a mean-field microkinetic model on optB88-vdW//rev-vdW-DF2 (worse than guessing on published processes) gives thermal ALD of Rh on Rh(111) from [RhCl(CO)2]2, then O2 (doses: 10 Pa for 2 s then 100 Pa for 10 s, with 5 s purges) (remark: this model missed its lab check; the model has no sink for the precursor's carbon, so any that stays limits growth; no growth of Rh, with solid RhO2 favoured; that may be false, as this functional puts deposition too far uphill) a net growth per cycle (GPC) of Rh at 100 °C of 0.00 atoms/nm² and a net growth per cycle (GPC) of Rh at 200 °C of 0.00 atoms/nm². HISS predicts that an O vacancy with 2 added H atoms near the amorphous Al2O3/bixbyite In2O3(001) interface (0.1 Å deep in a-Al2O3, measured from interface 1) (remark: one site in one model; one charge is only metastable; the passivant doesn't stay bonded at the defect; the defect moves or rebonds away from this site; includes a wider rearrangement of the stack; an unsure charge correction; the same calculation in HSE06 missed its lab check) has an ε(+4/+3) relative to the valence band maximum of bixbyite In2O3 of 4.19 eV. scalar-relativistic r2SCAN gives an isolated neutral Ru–Ir atom pair (projectile: Ir, target: Ru at rest, energy: lab frame, scattering: classical, potential: repulsive part, state: lowest found) (remark: not checked against measurements) a nuclear stopping cross section at 290 eV of 632 eV Å², a nuclear stopping cross section at 871 eV of 1300 eV Å², a nuclear stopping cross section at 2902 eV of 2620 eV Å² and a nuclear stopping cross section at 8705 eV of 4440 eV Å². r2SCAN+rVV10//rev-vdW-DF2 predicts that *HCOO → *HCO + *O over Mo(321) (remark: the same calculation in rev-vdW-DF2 missed its lab check) has an E_a from the adsorbed reactant of 0.39 eV. ωB97M-V//ωB97X-D3(BJ) gives H atom loss from gaseous P(O)H to form PO (remark: not checked against measurements) a bond dissociation energy at 0 K of 2.81 eV. r2SCAN+rVV10 predicts that acetylacetone (enol) adsorbed on amorphous SiO2 with 4.1 Si-CH3 per nm² (molecular adsorbate, areal density 0.69 nm⁻²) (remark: not checked against measurements; one small patch, and a learned potential made the glass; at best metastable, as a reacted form is lower in r2SCAN+rVV10) has an E_ad (negative values indicate attraction to the surface) of -0.69 eV. HSE06 on r2SCAN geometries gives an O atom (bonded to 2 Ga and 1 Zn at 1.83 to 2.06 Å) in a-InGaZnO (In:Ga:Zn = 1:3:2) (no defects, quench #4) (remark: such values missed their lab check; a learned potential made the glass) an oxygen-17 quadrupolar coupling C_Q of 5.59 MHz. HSE06 on r2SCAN geometries gives GaAs (F-43m) with S on 3.7% of the As sites (8.1×10²⁰ cm⁻³) (periodic array of neutral dopants, at the undoped r2SCAN lattice, no spin-orbit coupling) (remark: not checked against measurements; the sampled k-points may miss some valleys) a Fermi level relative to the conduction band minimum of the undoped host at the same electron concentration with a jellium background of 0.777 eV. ωB97M-V/SMD//B3LYP-D4 with 12 explicit outer waters plus a DLPNO-CCSD(T) correction found without them gives the aqueous half-reaction [Sn(OH)2(H2O)4]²⁺ + 2 H⁺ + 2 e⁻ ⇌ [Sn(H2O)5]²⁺ + H2O (remark: the method's mean absolute error on like measurements is 0.09 V) a standard reduction potential on the SHE scale of 0.14 V. r²SCAN predicts that cleavage through a sheet of In on Si sites in the (100) plane of Si (Fd-3m) (1.69 In per nm² or 1 per 4 primitive cells of the plane, neutral cell, cut between atomic planes 1.36 Å apart) has a largest site magnetic moment with the two halves moved rigidly far apart of 0.19 μ_B. a mean-field microkinetic model on RPBE//rev-vdW-DF2 (worse than guessing on published processes) gives thermal ALD of WSi2 on Si-terminated tetragonal WSi2(112) from W(CH3)6, then SiH4, then H2 (doses: 10 Pa for 2 s then 100 Pa for 10 s then 100 Pa for 10 s, with 5 s purges) (remark: this model missed its lab check; growth from the precursor alone may be false; the model has no sink for the precursor's carbon, so any that stays limits growth; saturation is unsure, as dense layers rebuild the surface; no growth of WSi2; that may be false, as this functional puts deposition too far uphill) a net growth per cycle (GPC) of Si at 100 °C of 0.00 atoms/nm², a net growth per cycle (GPC) of W at 100 °C of 0.00 atoms/nm², a net growth per cycle (GPC) of Si at 200 °C of 0.00 atoms/nm², a net growth per cycle (GPC) of W at 200 °C of 0.00 atoms/nm², a net growth per cycle (GPC) of Si at 300 °C of 0.00 atoms/nm² and a net growth per cycle (GPC) of W at 300 °C of 0.00 atoms/nm². HSE06 gives Ti on Si's site in Si2N2O (Cmc21) (in its lowest form at each charge) (remark: the supercell may bias an open shell's anisotropy; not checked against measurements) a biaxial strain coefficient of the formation energy ((001) plane, tensile strain positive) in charge state -1, Fermi energy at the valence-band maximum of -224 meV/% and a slope of defect formation energy vs. tensile strain, uniaxial stress along [100], charge -1, Fermi level at the valence band edge of -128 meV/%. LDA gives Mg-doped polar orthorhombic Hf0.5Zr0.5O2 (Pca2₁) with Mg on 3.12% of cation sites and charge-compensating vacancies on 1.56% of O sites (single-domain (001) epitaxial film at -1% in-plane biaxial strain, single Zr16Hf15MgO63 SQS, 1 ∥ long axis, 3 ∥ polarization defined relative to the fluorite phase) (remark: not checked against measurements) a piezoelectric stress coefficient e33 of -1.15 C/m2, a piezoelectric stress coefficient e31 of -0.59 C/m2, a piezoelectric stress coefficient e32 of -1.49 C/m2, a piezoelectric stress coefficient e15 of -0.04 C/m2 and a piezoelectric stress coefficient e24 of 0.83 C/m2. PBEsol ΔSCF on r2SCAN+rVV10 geometries predicts that a surface Hf atom (bonded to 6 O, and to O of the adsorbate; 1.8 Å below the adsorbate-free surface's top heavy atom; one of 2 alike) beside reacted BuPO3H2 (split into C4H10O3P (on Hf) and H (on O)) on hydroxyl-covered monoclinic HfO2(-111) with OH densities of 2.3 nm⁻² (terminal) and 2.3 nm⁻² (bridging) (areal coverage of 0.76 per square nanometer) (remark: its lab check passed, but had no case like this; other products may be lower; less sure for a transition metal in a compound) has a ΔE_B(Hf 4f7/2) relative to the substrate line of 0.11 eV. LAK with a full core hole on r2SCAN geometries gives an O atom (neighbours Ga at 1.85 Å (which has 4 O), In at 2.13 Å (5 O), In at 2.14 Å (5 O)) in a-InGaZnO4 at a low density of 4.75 g/cm³ (quenched, defect-free, sample ID 1, 1 eV broadening applied, energy calibrant: measured ZnO peak) (remark: such values missed their lab check; a learned potential made the glass) an O K-edge absorption onset at a cross section of 0.25 Mb of 531.60 eV, an O K-edge XAS intensity-weighted average energy (IWAE, 528–548 eV) of 538.45 eV, an O K-edge XANES peak energy (peak 1 of 4) of 533.9 eV, an absorption peak position E_peak at the O K edge (peak 2 of 4) of 535.3 eV, an energy of the 3rd of 4 peaks in the O K-edge XAS spectrum of 538.8 eV and an O K-edge NEXAFS peak position (4th of 4) of 541.2 eV. r2SCAN+rVV10 predicts that the reaction [C5HF6O2]* + Mo(CO)6 → [C5HF6O2]Mo(CO)5* + CO at a full inhibitor layer of hexafluoroacetylacetone (enol) (bound by Hhfac + OH* → C5HO2F6* + H2O; 2.7 per nm²) on amorphous Al2O3 film surface with an areal OH density of 7.2/nm² (surface cell area 1.11 nm²) (remark: not checked against measurements; one patch of a glass that a learned potential made; the slab has a lower form) has an energy change of reaction from isolated reactants to adsorbed products of 0.87 eV and a ΔE, separated reactants → separated products of 1.03 eV. PBEsol on HSE06 geometries gives As on Al's site in wurtzite AlN (P63mc) (charge +1, spin 1/2, about Cs symmetry, nucleus: Al with 4 N at 1.87 to 1.89 Å, 1.88 Å from the atom with the most spin, mean of 2 alike) (remark: this charge is never the stable one) an e²qQ/h of ²⁷Al of -2.81 MHz and a ∫(ρ↑ − ρ↓) dV over the atom's Voronoi cell of 0.006 electrons. ωB97M-V/SMD//B3LYP-D4 gives the aqueous oxidation of the In-P bond of In(OH)2(H2O)-PH2 (a cluster model of InP) by Br2 (3 further explicit waters, etchant at 1 mol/L) (remark: this method missed its lab check; includes the metal's uptake of water; the metal may hold too few waters) a Gibbs free energy of the reactant complex relative to the separated reactants at 25 °C of 11.1 kJ/mol and a free energy of the product complex with respect to the isolated reactants at 25 °C of -293.1 kJ/mol. r²SCAN predicts that a Zn atom (bonded to 4 O; 3.80 Å from the defect) at an O vacancy (charge 0; the missing O was bonded to 4 Zn; nearest metals Zn at 1.7 Å, Zn at 1.9 Å, Zn at 1.9 Å, Zn at 3.0 Å and In at 3.4 Å) in a-InGaZnO (In:Ga:Zn = 1:1:4) (remark: not checked against measurements; a learned potential made the glass; with the core hole its sign may differ) has an initial-state Zn 1s core-level shift (CLS) from the mean Zn binding energy in the defect-free film of -0.33 eV and an initial-state Zn 1s core-level binding energy shift relative to the same atom in the defect-free structure of -0.17 eV. r²SCAN predicts that an O atom (bonded to 1 In and 2 Ga; 3.78 Å from the defect) at interstitial H (charge +1; as a hydroxyl; nearest metals In at 2.6 Å, Ga at 2.6 Å, In at 2.8 Å, In at 3.1 Å and In at 3.1 Å) in a-InGaZnO (In:Ga:Zn = 3:2:1) (remark: not checked against measurements; a learned potential made the glass; includes a lasting rearrangement of the glass; without the cell's charged background, about 0.2 eV higher per unit of positive charge; with the core hole its sign may differ) has an initial-state O 1s core-level shift (CLS) from the mean O binding energy in the defect-free film of -0.29 eV and an initial-state O 1s core-level binding energy shift relative to the same atom in the defect-free structure of -0.17 eV. PBEsol ΔSCF on r2SCAN geometries predicts that an O atom (bonded to 3 Al at 1.91 to 2.00 Å and 1 Ti at 2.04 Å; 2.0 Å into the amorphous Al2O3 from the electrode's outer plane) in a stack of amorphous Al2O3 between TiN(001) electrodes with 5.2 more O per nm² (remark: atoms' shifts narrowly missed their lab check; one small model of the interface; the stack has a lower, rebuilt form; the shift's zero is unsure by a few tenths of an eV) has an O 1s CLS vs. mean BE in a-Al2O3 at 3–5.5 Å from the metal of 0.03 eV, an initial-state O 1s core-level BE shift (zero at the mean line 3–5.5 Å from the metal in amorphous Al2O3) of 0.77 eV and a final-state contribution to the O 1s core-level shift relative to the mean line in amorphous Al2O3 3 to 5.5 Å from the metal of -0.74 eV. HSE06 gives an O vacancy with 2 N in place of 2 O beside it near the interface of amorphous HfO2 on amorphous In2O3 (2.0 Å into the amorphous HfO2 from interface 1) (remark: one site in one model) a spin-only total magnetic moment of the supercell, charge state +4 of 2 μ_B and a largest atomic Hirshfeld spin population, on N, charge state +4 of 0.82 μ_B. harmonic transition-state theory on RPBE//rev-vdW-DF2 predicts that the elementary step *H2O + *O → 2 *OH over Ni(111) has a log10(k_rev/s⁻¹) at 300 °C, per site at unit coverages of 9.6. r²SCAN predicts that an O atom (bonded to 3 In and 1 Zn; 3.32 Å from the defect) at an O vacancy (charge +2; the missing O was bonded to 3 In and 1 Ga; nearest metals Ga at 2.1 Å, In at 2.5 Å, In at 2.5 Å, In at 2.7 Å and In at 3.3 Å) in a-InGaZnO (In:Ga:Zn = 3:1:1) (remark: not checked against measurements; a learned potential made the glass; without the cell's charged background, about 0.2 eV higher per unit of positive charge; with the core hole its sign may differ) has an initial-state O 1s core-level shift (CLS) from the mean O binding energy in the defect-free film of -0.17 eV and an initial-state O 1s core-level binding energy shift relative to the same atom in the defect-free structure of 0.15 eV.